{"compound": "amorphous InGaZnO₄ with 6.9 OH/nm²", "system": "reaction O-H* + SiH3(NiPr2) → O-SiH3* + HNiPr2 (first ligand exchange), surface supercell of 1.16 nm²", "method": "HSE06-D3(BJ)//r²SCAN+rVV10", "remark": "r2SCAN+rVV10 missed its lab check on barriers; a higher saddle may lie on the way; one patch of a glass that a learned potential made", "transition-state energy relative to the adsorbed state [eV]": 0.65, "ΔE‡ measured from the infinitely separated reactants [eV]": -0.34, "energetic span δE, max(E_j − E_i) with state j after state i, desorption included [eV]": 0.65}
{"compound": "SiH₂Cl₂/RuSi(110) (CsCl-type, Ru/Si-terminated)", "method": "r²SCAN+rVV10//rev-vdW-DF2", "remark": "the same calculation in rev-vdW-DF2 missed its lab check on binding energies; some starts fell apart, so it may be short-lived", "harmonic Gibbs free energy of adsorption at 10 Pa and 200 °C [eV]": -0.67, "harmonic Gibbs free energy of adsorption at 10 Pa and 300 °C [eV]": -0.41, "harmonic Gibbs free energy of adsorption at 10 Pa and 400 °C [eV]": -0.16}
{"compound": "freestanding (010)-oriented Hf₀.₅Zr₀.₅O₂ thin film 6 cation layers thick, cut from the ferroelectric orthorhombic Pca2_1 phase", "system": "polar along c, Hf and Zr ordered in alternate layers, after adsorption of 2 H₂O on each face of the 27 Å² cell", "method": "r²SCAN+rVV10", "remark": "not checked against measurements", "percentage change from bulk in the separation of cation layers 1 and 2 (labelled from the surface inwards, mean of upper and lower faces) [%]": -1.4, "percentage change from bulk in the separation of cation layers 2 and 3 (labelled from the surface inwards, mean of upper and lower faces) [%]": 0.0, "percentage change from bulk in the separation of cation layers 3 and 4 (labelled from the surface inwards, mean of upper and lower faces) [%]": -0.4}
{"compound": "gas-phase reaction Mo(OtBu)4 → Mo(OH)(OtBu)3 + Me2C=CH2", "method": "transition-state theory on r²SCAN-D4//ωB97M-V", "remark": "not checked against measurements; the functionals disagree widely; a ground state's spin is unsure; the program warned about an electronic state; the products need a change of spin", "log10 k_uni (s⁻¹) in the high-pressure limit at 200 °C": -5.2, "log10 k_uni (s⁻¹) in the high-pressure limit at 300 °C": -1.8, "log10 k_uni (s⁻¹) in the high-pressure limit at 400 °C": 0.5}